Simulation summary

1. ZrSi<sub>5</sub>N<sub>8</sub> in Pm: DFT-PBE min. N–1NN distance 1.693 angstrom, longest N–X distance (X = first-shell neighbor) 1.830 angstrom